Computed values

vdW-DF3-opt1 predicts that monoclinic InAl₃BN₅ [Cm, monoclinic] has a calculated band gap of 2.2 eV.

r²SCAN+D4 predicts that triclinic C₃₀H₃₆Br₂N₂O₄ [P-1, triclinic] (at p = 1 GPa) (remark: doubtful: the cell isn't fully relaxed) has a hole mass (harmonic mean over directions) of 2.143 m_e.